Computed values

- wurtzite Si0.5Ge0.5(11-20) slab, 7.8 Å film, hydrogen-capped: SevenNet-0 (machine-learned potential) γ (relative to bulk and molecular H2) 0.140 J/m^2
- hexagonal diamond Si(0001) slab, 12.7 Å film, hydrogen-capped: DFT-PBEsol (remark: doubtful: it includes the strain energy of another functional's geometry) γ (relative to bulk and molecular H2) 0.122 J/m^2
- 2H-SiC(10-10) slab, 10.7 Å film, hydrogen-capped: DFT-PBE (remark: doubtful: it includes the strain energy of another functional's geometry) γ (relative to bulk and molecular H2) -0.069 J/m^2
- GeSi2(001) slab (C2/m, #12), 22.5 Å film, hydrogen-capped: DFT (LDA) (remark: doubtful: it includes the strain energy of another functional's geometry) γ (relative to bulk and molecular H2) 0.119 J/m^2
- lonsdaleite (C) (P63/mmc, #194), (10-10) surface, 13.1 Å film, hydrogen-capped: PET-OMat-S (machine-learned potential) γ (relative to bulk and molecular H2) -0.870 J/m^2
- hexagonal-diamond Ge(0001) slab, 16.8 Å film, hydrogen-capped: DFT-PBEsol γ (relative to bulk and molecular H2) 0.304 J/m^2
- α-Sn (Fd-3m), (111) surface, 11.5 Å film, hydrogen-capped: DFT-PBE γ (relative to bulk and molecular H2) 0.381 J/m^2
- GeSi5(100) slab (Imm2, #44), 3.9 Å film, hydrogen-capped: DFT-PBE (remark: doubtful: it includes the strain energy of another functional's geometry) γ (relative to bulk and molecular H2) 0.161 J/m^2
- ordered Sn0.5Ge0.5(100) slab (Pmma, #51), 6.5 Å film, hydrogen-capped: DFT (LDA) (remark: doubtful: it includes the strain energy of another functional's geometry) γ (relative to bulk and molecular H2) 0.322 J/m^2
- ordered Sn0.5Ge0.25Si0.25(110) slab (C2/m, #12), 6.1 Å film, hydrogen-capped: PET-OMAD-S (machine-learned potential) γ (relative to bulk and molecular H2) 0.481 J/m^2
- Ge3Si (P3m1), (11-20) surface, 5.9 Å film, hydrogen-capped: DFT (LDA) (remark: doubtful: it includes the strain energy of another functional's geometry) γ (relative to bulk and molecular H2) 0.128 J/m^2
- SnGeSi4(010) slab (Cm, #8), 8.0 Å film, hydrogen-capped: PET-OMAD-S (machine-learned potential) γ (relative to bulk and molecular H2) 0.188 J/m^2
- Sn2SiGe3 (P3m1), (11-20) surface, 4.2 Å film, hydrogen-capped: WC (remark: doubtful: it includes the strain energy of another functional's geometry) γ (relative to bulk and molecular H2) 0.204 J/m^2
- Si3GeSn2(100) slab (Imm2, #44), 4.2 Å film, hydrogen-capped: RPBE (remark: doubtful: it includes the strain energy of another functional's geometry) γ (relative to bulk and molecular H2) 0.229 J/m^2
- SnSi2Ge3(100) slab (I-4m2, #119), 4.0 Å film, hydrogen-capped: PET-OMAD-S (machine-learned potential) γ (relative to bulk and molecular H2) 0.260 J/m^2
- SnC(10-10) slab (P63mc, #186), 9.2 Å film, hydrogen-capped: SevenNet-0 (machine-learned potential) γ (relative to bulk and molecular H2) -0.077 J/m^2